| Compound | Space group | System | Method | Workfunction [eV] |
|---|---|---|---|---|
| dihafnium silicide | I4/mcm, #140 | (332) surface | r²SCAN | 4.08 |
| Ti5NbNi4 | P4/m | (211) surface, no spin | r²SCAN | 4.09 |
| FeNi$_2$Ge$_3$ | Pnma, #62 | (011) surface | PBEsol | 4.57 |
| MnP-type iron arsenide | Pnma, #62 | (011) surface | r²SCAN | 4.91 |